First-principles data

With r2SCAN+rVV10, we obtain for a film of MgAu (111) [Pm3̄m] on BaTe₃ (101) [P4̄2₁m] a shortest distance across of 2.74 Å and an interface dipole of -1.03 eV. Calculations on a film of V (100) [Im3̄m] on ZnTe (100) [F4̄3m], coincidence cell 2 with r2SCAN+rVV10 (remark: this method failed a lab check: work of separation) yield a work of separation of 2.19 J/m². Calculations on orthorhombic MgB₂O₄ (space group Pbcn, orthorhombic) with HSE06 with spin-orbit coupling where it matters, over all directions yield a mean electron effective mass of 0.50 m_e. With r2SCAN+rVV10, we obtain for a film of BN (0001) [P6₃/mmc] on WSe₂ (0001) [P6₃/mmc], coincidence cell 2 a work of separation of 0.355 J/m², a shortest distance across of 3.49 Å and an interface dipole of -0.176 eV.